Computed values

We ran r²SCAN on the Al_{Zr}–H_{i} pair in monoclinic ZrO2 (P21/c) (charge -2, atom: Zr with 1 H at 1.96 Å and 7 O at 2.10 to 2.34 Å, 2.0 Å from the defect) and found that its Bader charge of Zr (ground state) is 2.57 e and its change in the Bader charge of Zr (from the perfect crystal) is -0.09 e.
We ran r²SCAN on a Ge_{Hf} center in HfZrO4 (Pc) (polar orthorhombic phase, Hf and Zr in alternate (001) planes, charge 0) and found that its Bader charge of Zr (one atom 4.1 Å from the defect's centre) is 2.67 e and its Bader charge of O (one atom 4.9 Å from the defect's centre) is -1.33 e.